First-principles data

| Compound | Symmetry | Case | Functional | Computed electronic band gap [eV] |
|---|---|---|---|---|
| ZrAgZn₂ (110) | Fm-3m, no. 225 | 6.8 Å thin film | DFT-HSE06 | 0.0 |
| In₂AlSb₃ (010) | Pmmn, no. 59 | 11.7 Å thin film | HISS | 0.0 |
| Ca₂PdCuAl₄ (010) | Amm2, no. 38 | 6.2 Å thin film | DFT-r2SCAN | 0.0 |
| MgRh₅Zn₄ (110) | P4/mmm, no. 123 | 8.5 Å thin film | DFT-HSE06 | 0.0 |